DFT results

r2SCAN gives hexagonal gadolinium indate (GdInO3) (space group P63cm, No. 185) a bulk modulus of 154 GPa. r2SCAN predicts that a (0001) slab of rhombohedral Ti-V-Mn-Co compound Ti2V2Mn3Co (space group R-3m, No. 166) has a surface energy of 2.46 J/m². HSE06 gives monoclinic Al16Ga8In7AuO48 (space group P2, No. 3) a calculated band gap of 2.40 eV. r²SCAN+rVV10 gives orthorhombic rubidium indium antimonide Rb3InSb2 (space group Ibam, No. 72) a volume of 42.5 Å³ per atom. r2SCAN predicts that monoclinic calcium yttrium scandium oxide Ca3YSc8O16 (space group Pm, No. 6) has a density of 4.17 g/cm³, an energy above competing phases of 15 meV/atom, a cohesive energy of 6.82 eV/atom and a states at Fermi level of 0.10 per eV per atom. r²SCAN+rVV10 predicts that monoclinic barium tantalum nitride BaTaN2 (space group P21/m, No. 11) has a formation energy of -1.26 eV per atom. RPA, on RPBE's structures predicts that a (1 1 2) slab of tetragonal strontium palladium silicide SrPd2Si2 (space group I4/mmm, No. 139) (sites: 2) has an adsorption energy of H in the RPA of -0.53 eV, an adsorption energy of CO in the RPA of -0.27 eV and an adsorption energy of H less that of CO in the RPA of -0.27 eV. r2SCAN gives Zr2NiN (space group Cmcm) a magnetic moment of 0.00 μB per atom.